{"compound": "Ni4ZnAs3", "space_group": "P-6m2", "method": "r2SCAN meta-GGA", "density [g/cm^3]": 7.828, "⟨dNN⟩ [Å]": 2.381, "unit-cell parameter a [Å]": 3.607, "cell length c [Å]": 9.882, "average nearest-neighbor distance at the 6-coordinate Zn site [Å]": 2.449}
{"compound": "W4Nb", "space_group": "No. 87", "method": "r2SCAN meta-GGA", "density [g/cm^3]": 16.92, "⟨dNN⟩ [Å]": 2.752, "unit-cell parameter a [Å]": 7.142, "cell length c [Å]": 3.186, "average nearest-neighbor distance at the 8-coordinate Nb site [Å]": 2.780}
{"compound": "MnSrCs2I2Br4", "space_group": "No. 139", "method": "HSE06 hybrid DFT", "density [g/cm^3]": 4.068, "⟨dNN⟩ [Å]": 3.038, "unit-cell parameter a [Å]": 8.045, "cell length c [Å]": 12.38, "average distance from Br to its 2 nearest neighbors [Å]": 2.844, "average distance from I to its 2 nearest neighbors [Å]": 3.096}
{"compound": "SnCdLiNaS3Se", "space_group": "No. 1", "method": "HSE06 hybrid DFT", "density [g/cm^3]": 3.530, "⟨dNN⟩ [Å]": 2.483, "unit-cell parameter a [Å]": 5.768, "lattice constant b [Å]": 5.800, "cell length c [Å]": 7.315, "average distance from Li to its 4 nearest neighbors [Å]": 2.495}
{"compound": "ScLiK2I2Br4", "space_group": "No. 87", "method": "r2SCAN meta-GGA", "density [g/cm^3]": 3.632, "⟨dNN⟩ [Å]": 2.886, "unit-cell parameter a [Å]": 7.352, "cell length c [Å]": 11.90, "average distance from Br to its 2 nearest neighbors [Å]": 2.687, "average distance from I to its 2 nearest neighbors [Å]": 2.975}
{"compound": "AgAuCaGe2", "space_group": "No. 119", "method": "r2SCAN meta-GGA", "density [g/cm^3]": 8.007, "⟨dNN⟩ [Å]": 2.679, "unit-cell parameter a [Å]": 4.367, "cell length c [Å]": 10.66, "average nearest-neighbor distance at the 4-coordinate Ag site [Å]": 2.626}
{"compound": "RbLi2Bi", "space_group": "R-3m", "method": "DFT (PBEsol)", "density [g/cm^3]": 4.156, "⟨dNN⟩ [Å]": 2.968, "unit-cell parameter a [Å]": 4.849, "average nearest-neighbor distance at the 6-coordinate Bi site [Å]": 2.824}
{"compound": "ordered Si0.5Ge0.5", "space_group": "No. 45", "method": "r2SCAN meta-GGA", "density [g/cm^3]": 4.268, "⟨dNN⟩ [Å]": 2.368, "unit-cell parameter a [Å]": 6.789, "lattice constant b [Å]": 6.796, "cell length c [Å]": 6.793, "average nearest-neighbor distance at the 4-coordinate Ge site [Å]": 2.441}
{"compound": "Nb2Zr2C3", "space_group": "R3m", "method": "r2SCAN meta-GGA", "density [g/cm^3]": 7.046, "⟨dNN⟩ [Å]": 2.233, "unit-cell parameter a [Å]": 3.242, "cell length c [Å]": 31.41, "mean radius of the first coordination shell around the zirconium site [Å]": 2.334}
{"compound": "ordered In0.6Al0.4N", "space_group": "No. 119", "method": "r2SCAN meta-GGA", "density [g/cm^3]": 5.834, "⟨dNN⟩ [Å]": 2.035, "unit-cell parameter a [Å]": 3.350, "cell length c [Å]": 23.77, "average nearest-neighbor distance at the 4-coordinate N site [Å]": 2.059}
{"compound": "antifluorite Ca2Si", "system": "uniaxial strain ε = +1.5% along [001]", "lab value": "unstrained Ca2Si (PbCl2 type, Pnma): density 2.17 g/cm³", "method": "r2SCAN meta-GGA", "density [g/cm^3]": 1.931, "⟨dNN⟩ [Å]": 3.115, "min. Ca–1NN distance [Å]": 3.115, "longest Ca bond length in the first coordination shell [Å]": 3.115, "average lateral strain [%]": -0.202}
{"compound": "Al2B3P5", "space_group": "No. 44", "method": "r2SCAN meta-GGA", "density [g/cm^3]": 2.710, "⟨dNN⟩ [Å]": 2.046, "unit-cell parameter a [Å]": 3.427, "lattice constant b [Å]": 17.72, "cell length c [Å]": 4.868, "average nearest-neighbor distance at the 4-coordinate Al site [Å]": 2.311}
{"compound": "Cu2CaSiP", "space_group": "No. 107", "method": "r2SCAN meta-GGA", "density [g/cm^3]": 4.799, "⟨dNN⟩ [Å]": 2.465, "unit-cell parameter a [Å]": 3.991, "cell length c [Å]": 9.829, "average nearest-neighbor distance at the 4-coordinate Cu site [Å]": 2.389}
{"compound": "Hf2BiKO6", "space_group": "No. 99", "method": "r2SCAN meta-GGA", "density [g/cm^3]": 8.162, "⟨dNN⟩ [Å]": 2.144, "unit-cell parameter a [Å]": 5.862, "average nearest-neighbor distance at the 5-coordinate Hf site [Å]": 2.067}
{"compound": "MgCd2Se2Te", "space_group": "No. 156", "method": "r2SCAN meta-GGA", "density [g/cm^3]": 4.889, "⟨dNN⟩ [Å]": 2.645, "unit-cell parameter a [Å]": 4.412, "cell length c [Å]": 10.77, "average nearest-neighbor distance at the 4-coordinate Mg site [Å]": 2.703}
{"compound": "FeSi", "space_group": "Pm-3m", "system": "-1% biaxial strain in the (110) plane", "lab value": "unstrained FeSi (cubic, P213): density 6.1 g/cm³ (298 K)", "method": "r2SCAN meta-GGA", "density [g/cm^3]": 6.957, "⟨dNN⟩ [Å]": 2.338, "min. Fe–1NN distance [Å]": 2.338, "longest Fe bond length in the first coordination shell [Å]": 2.367, "strain perpendicular to the (110) plane [%]": 0.863}
{"compound": "VNb3Co4", "space_group": "No. 139", "method": "r2SCAN meta-GGA", "density [g/cm^3]": 8.846, "⟨dNN⟩ [Å]": 2.628, "unit-cell parameter a [Å]": 5.450, "cell length c [Å]": 7.146, "average distance from V to its 12 nearest neighbors [Å]": 2.660, "average distance from Nb to its 12 nearest neighbors [Å]": 2.660}
{"compound": "NbBaNO2", "space_group": "No. 99", "method": "r2SCAN meta-GGA", "density [g/cm^3]": 6.256, "⟨dNN⟩ [Å]": 2.104, "unit-cell parameter a [Å]": 4.051, "cell length c [Å]": 4.468, "average distance from Ba to its 10 nearest neighbors [Å]": 2.929}
{"compound": "Ca2SrTe3", "space_group": "No. 164", "method": "r2SCAN meta-GGA", "density [g/cm^3]": 4.445, "⟨dNN⟩ [Å]": 3.229, "unit-cell parameter a [Å]": 4.593, "cell length c [Å]": 11.26, "average nearest-neighbor distance at the 6-coordinate Te site [Å]": 3.249}
{"compound": "Cu2Rh2ScHfSi4", "space_group": "No. 21", "method": "r2SCAN meta-GGA", "density [g/cm^3]": 7.553, "⟨dNN⟩ [Å]": 2.439, "unit-cell parameter a [Å]": 5.375, "lattice constant b [Å]": 10.18, "cell length c [Å]": 5.373, "average distance from Sc to its 16 nearest neighbors [Å]": 3.049}
{"compound": "RbRhO2", "space_group": "R-3m", "method": "r2SCAN meta-GGA", "density [g/cm^3]": 6.742, "⟨dNN⟩ [Å]": 2.264, "unit-cell parameter a [Å]": 3.243, "cell length c [Å]": 17.87, "average nearest-neighbor distance at the 6-coordinate Rb site [Å]": 2.767}
{"compound": "TaHfC2", "space_group": "No. 59", "lab value": "Ta0.5Hf0.5C (alloy, rock salt, Fm-3m): density 13.6 g/cm³ (X-ray diffraction)", "method": "r2SCAN meta-GGA", "density [g/cm^3]": 13.57, "⟨dNN⟩ [Å]": 2.248, "unit-cell parameter a [Å]": 3.208, "lattice constant b [Å]": 4.550, "cell length c [Å]": 6.429, "average nearest-neighbor distance at the 6-coordinate Ta site [Å]": 2.252}
{"compound": "Al4AuAg3", "space_group": "No. 123", "method": "r2SCAN meta-GGA", "density [g/cm^3]": 7.949, "⟨dNN⟩ [Å]": 2.776, "unit-cell parameter a [Å]": 3.390, "cell length c [Å]": 11.43, "average nearest-neighbor distance at the 8-coordinate Ag site [Å]": 2.797}
{"compound": "Zn4Mg2S5Se", "space_group": "No. 25", "method": "HSE06 hybrid DFT", "density [g/cm^3]": 4.416, "⟨dNN⟩ [Å]": 2.547, "unit-cell parameter a [Å]": 3.654, "lattice constant b [Å]": 5.160, "cell length c [Å]": 10.96, "average nearest-neighbor distance at the 6-coordinate Zn site [Å]": 2.572}
{"compound": "CoAl4As4Se", "space_group": "R3m", "method": "HSE06 hybrid DFT", "density [g/cm^3]": 3.954, "⟨dNN⟩ [Å]": 2.444, "unit-cell parameter a [Å]": 4.023, "cell length c [Å]": 49.04, "average nearest-neighbor distance at the 4-coordinate Co site [Å]": 2.464}
{"compound": "LiScTe2", "space_group": "No. 160", "method": "HSE06 hybrid DFT", "density [g/cm^3]": 4.463, "⟨dNN⟩ [Å]": 2.789, "unit-cell parameter a [Å]": 4.178, "cell length c [Å]": 22.68, "average nearest-neighbor distance at the 5-coordinate Li site [Å]": 2.895}
{"compound": "Pd3TaTi2Ge3", "space_group": "No. 38", "method": "r2SCAN meta-GGA", "density [g/cm^3]": 9.626, "⟨dNN⟩ [Å]": 2.550, "unit-cell parameter a [Å]": 3.762, "lattice constant b [Å]": 11.33, "cell length c [Å]": 6.586, "average nearest-neighbor distance at the 11-coordinate Ta site [Å]": 2.868}
{"compound": "FeCo2Si", "space_group": "No. 225", "system": "biaxial ε∥ = +1.5%, (001) plane", "method": "r2SCAN meta-GGA", "density [g/cm^3]": 7.513, "⟨dNN⟩ [Å]": 2.438, "min. Si–1NN distance [Å]": 2.438, "longest Si bond length in the first coordination shell [Å]": 2.438, "strain perpendicular to the (001) plane [%]": -1.386}
{"compound": "Cr3Si-type Mo3Si", "lab value": "density 8.97 g/cm³ (A15, X-ray), a = 4.89 Å (cubic)", "method": "r2SCAN meta-GGA", "density [g/cm^3]": 9.001, "⟨dNN⟩ [Å]": 2.515, "unit-cell parameter a [Å]": 4.885, "average nearest-neighbor distance at the 14-coordinate Mo site [Å]": 2.839}
{"compound": "IrRuLaB2", "space_group": "No. 119", "method": "r2SCAN meta-GGA", "density [g/cm^3]": 9.534, "⟨dNN⟩ [Å]": 2.340, "unit-cell parameter a [Å]": 3.948, "cell length c [Å]": 10.14, "average nearest-neighbor distance at the 4-coordinate Ir site [Å]": 2.121}
{"compound": "InCsC2S6", "space_group": "No. 148", "method": "r2SCAN meta-GGA", "density [g/cm^3]": 2.868, "⟨dNN⟩ [Å]": 1.988, "unit-cell parameter a [Å]": 5.962, "cell length c [Å]": 26.19, "average nearest-neighbor distance at the 6-coordinate In site [Å]": 2.671}
{"compound": "HfSc2O", "space_group": "No. 194", "method": "DFT (PBEsol)", "density [g/cm^3]": 7.127, "⟨dNN⟩ [Å]": 2.453, "unit-cell parameter a [Å]": 3.144, "cell length c [Å]": 15.48, "average nearest-neighbor distance at the 12-coordinate Hf site [Å]": 3.152}